Task: estimate the PBEsol result for Zr2GeSiS2 in P-4m2 (ε_biax = +1.6% in the (001) plane, all other strains zero) (remark: without LO-TO splitting).
Answer: highest Γ-point phonon frequency 309 cm⁻¹

Task: estimate the PBE result for HgSnCO in R3m (remark: without LO-TO splitting).
Answer: highest Γ-point phonon frequency 566 cm⁻¹

Q: What does PET-OMAD-S (machine-learned potential) give for PbGeSi4N8 in R3m (remark: without LO-TO splitting)?
A: The highest Γ-point phonon frequency is 858 cm⁻¹.

Task: estimate the MACE-MPA-0 (machine-learned potential) result for Ba3Sn2TiO9 in P4/mmm (remark: without LO-TO splitting).
Answer: highest Γ-point phonon frequency 649 cm⁻¹

Q: What does PET-OMAD-S (machine-learned potential) give for A15 V3Pb (remark: without LO-TO splitting)?
A: The highest Γ-point phonon frequency is 230 cm⁻¹.

Q: What does PBEsol give for ordered Ta0.5Nb0.5P in Imm2 (remark: doubtful: the k-mesh, or the interpolation on it, may be too coarse; without LO-TO splitting)?
A: The highest Γ-point phonon frequency is 400 cm⁻¹.

Q: What does PBEsol give for Ga2NP in P3m1 (remark: without LO-TO splitting)?
A: The highest Γ-point phonon frequency is 564 cm⁻¹.

Q: What does SevenNet-l3i5 (machine-learned potential) give for LiAg2Bi in Fm-3m (remark: without LO-TO splitting)?
A: The highest Γ-point phonon frequency is 203 cm⁻¹.

Q: What does PBE give for fluorite-type SrCl2 in Fm-3m (+1% biaxial strain in the (001) plane) (remark: without LO-TO splitting)?
A: The highest Γ-point phonon frequency is 173 cm⁻¹.

Task: estimate the LDA result for fluorite-type cobalt disilicide in Fm-3m (ε_biax = -3% in the (001) plane) (remark: without LO-TO splitting).
Answer: highest Γ-point phonon frequency 384 cm⁻¹

Q: What does PET-MAD-S 1.6+D3(BJ) (machine-learned potential) give for AsTaF8 in Cmmm (remark: without LO-TO splitting)?
A: The highest Γ-point phonon frequency is 693 cm⁻¹.

Q: What does SevenNet-l3i5 (machine-learned potential) give for HfMoN2 in P-3m1 (remark: without LO-TO splitting)?
A: The highest Γ-point phonon frequency is 553 cm⁻¹.

Task: estimate the PET-OMat-S (machine-learned potential) result for ordered Ta0.5Nb0.5N in P-6m2 (remark: without LO-TO splitting).
Answer: highest Γ-point phonon frequency 635 cm⁻¹

Q: What does SevenNet-0 (machine-learned potential) give for Sr2SbF in P4/mmm (remark: without LO-TO splitting)?
A: The highest Γ-point phonon frequency is 141 cm⁻¹.

Task: estimate the PET-OMAD-S (machine-learned potential) result for KCd4P3 in R-3m (ε_biax = +1.5% in the (0001) plane) (remark: without LO-TO splitting).
Answer: highest Γ-point phonon frequency 273 cm⁻¹

Q: What does MACE-MPA-0+D3(BJ) (machine-learned potential) give for Mg3S2Se in P3m1 (remark: without LO-TO splitting)?
A: The highest Γ-point phonon frequency is 371 cm⁻¹.

Q: What does PET-MAD-S 1.6+D3(BJ) (machine-learned potential) give for KNaGeF6 in F-43m (remark: without LO-TO splitting)?
A: The highest Γ-point phonon frequency is 627 cm⁻¹.

Q: What does PET-OMat-S (machine-learned potential) give for L10 AuCu (ε_biax = -2% in the (001) plane) (remark: without LO-TO splitting)?
A: The highest Γ-point phonon frequency is 191 cm⁻¹.

Q: What does PBE give for Ga4N in Pm-3m (remark: without LO-TO splitting)?
A: The highest Γ-point phonon frequency is 215 cm⁻¹.

Q: What does MACE-MPA-0 (machine-learned potential) give for 1T-rhodium ditelluride (remark: without LO-TO splitting)?
A: The highest Γ-point phonon frequency is 172 cm⁻¹.

Task: estimate the SevenNet-l3i5 (machine-learned potential) result for CuSbSeTe in P3m1 (remark: without LO-TO splitting).
Answer: highest Γ-point phonon frequency 215 cm⁻¹

Task: estimate the MACE-MPA-0 (machine-learned potential) result for CoCuAl2 in P4/mmm (remark: without LO-TO splitting).
Answer: highest Γ-point phonon frequency 346 cm⁻¹

Task: estimate the PET-MAD-S 1.6 (machine-learned potential) result for In3AlSbN3 in Pmm2 (remark: without LO-TO splitting).
Answer: highest Γ-point phonon frequency 583 cm⁻¹

Q: What does PBE give for LiPbH3 in Pm-3m (remark: without LO-TO splitting)?
A: The highest Γ-point phonon frequency is 1033 cm⁻¹.

Task: estimate the PET-OMat-S+D3(BJ) (machine-learned potential) result for YScAlN3 in Imm2 (remark: without LO-TO splitting).
Answer: highest Γ-point phonon frequency 614 cm⁻¹

Task: estimate the EAM (force field) result for FeCoNi in Imm2 (remark: without LO-TO splitting).
Answer: highest Γ-point phonon frequency 265 cm⁻¹

Q: What does MACE-MPA-0 (machine-learned potential) give for ZnIn2GeO6 in P-6m2 (remark: without LO-TO splitting)?
A: The highest Γ-point phonon frequency is 727 cm⁻¹.

Task: estimate the r2SCAN+D3(BJ) result for Ca2TlTaO6 in P4/mmm (remark: without LO-TO splitting).
Answer: highest Γ-point phonon frequency 837 cm⁻¹

Q: What does MACE-MPA-0 (machine-learned potential) give for NbZrO4 in P4/nbm (remark: without LO-TO splitting)?
A: The highest Γ-point phonon frequency is 600 cm⁻¹.

Q: What does PET-MAD-S 1.6 (machine-learned potential) give for GaBSb2 in R3m (remark: without LO-TO splitting)?
A: The highest Γ-point phonon frequency is 545 cm⁻¹.

Task: estimate the rev-vdW-DF2 result for ordered LiCl0.5I0.5 in P4mm (remark: without LO-TO splitting).
Answer: highest Γ-point phonon frequency 323 cm⁻¹

Q: What does optB86b-vdW give for β-lithium aluminide (remark: without LO-TO splitting)?
A: The highest Γ-point phonon frequency is 363 cm⁻¹.